* tetragonal Pd₅CdP (P4/mmm), Pd_Cd⁰ center, 28-atom supercell, referenced to the pure elements: SevenNet-0 (machine-learned potential) formation energy 1.16 eV
* trigonal Ta₂W₂S₃Se₅ (P3m1), Vac_S⁰ center (site 2 of 3), 36-atom supercell, referenced to the pure elements: PET-OMat-S (machine-learned potential) (remark: doubtful: it includes the strain energy of another functional's geometry) formation energy 3.50 eV